Formula; Symmetry; System; Theory; Remark; Result; lab value
thallium fluoride-I; -; sheet, 4-layer-thick film; LDA; -; electron affinity 3.05 eV; -
zinc-blende aluminum phosphide; -; neutral lithium interstitial (Li_{i}), supercell size: 54 atoms, chemical potential limit: P-rich; RPBE; doubtful: it includes the strain energy of another functional's geometry; defect formation enthalpy ΔH_f 0.49 eV; -
Se6 Sn2 Zr1; C2/m; sheet, 2-layer-thick film; HSE03; -; ionization potential (IP) 6.29 eV; -
SnBiSbTe4; R3m; -; PET-OMat-S (machine-learned potential); doubtful: it includes the strain energy of another functional's geometry; E_f -0.21 eV atom⁻¹; -
Pt1 Si1 Zr1(110) surface; F-43m; 10.7 Å slab; LDA; -; electron affinity 3.65 eV; -
half-Heusler MnCoSb; F-43m; nickel at the cobalt position (Ni_{Co}), substituted fraction x = 1/8; PBEsol; doubtful: it includes the strain energy of another functional's geometry; substitution energy -0.26 eV; -
A-type lutetium oxide(0001) surface; -; 5.7 Å slab; PBEsol; -; ionization potential (IP) 6.44 eV; -
S1 Se1 W1; -; neutral tungsten vacancy (V_{W}) in a sheet, 36-site supercell; AM05; doubtful; ionization potential (IP) 5.46 eV; -
Mo1 Se3 Te1 W1; C2/m; sheet, 2-layer-thick film; rev-vdW-DF2; -; calculated E_gap 0.93 eV; -
Al8 As5 P3; R3m; neutral aluminum vacancy (V_{Al}) (site 8 of 8), 48-site supercell; PBE; doubtful: the moment doesn't fit the electron count, so bands are partly filled on this k-mesh; "calculated largest E_g near the Fermi energy 0.616 eV; calculated HOMO-LUMO gap 0.000 eV"; -
C1 N1 Ti1 V1(110) surface; P4/mmm; 10.4 Å slab; PBEsol; -; E_surf 1.55 J/m^2; -
ω-titanium(10-10) surface; -; 18.5 Å slab; rev-vdW-DF2; doubtful: it includes the strain energy of another functional's geometry; E_surf 2.56 J/m^2; Ti (phase not stated): mean surface energy = 1.7 J/m² (high temperature, printed temperature unit doubtful)